First-principles data

PBEsol gives a single Rh adatom at an A step (with a square microfacet), with Ag in every second site of its edge, of Rh(111) (remark: the adatom is metastable, as it's lower once it enters or rearranges the surface; the added element's arrangement is assumed) a d(Rh)_min at the bottom of the step of 2.48 Å, an AIM atomic charge at the step's foot of -0.02 e and an absolute value of the Hirshfeld magnetic moment at the step's foot of 0.00 Bohr magnetons.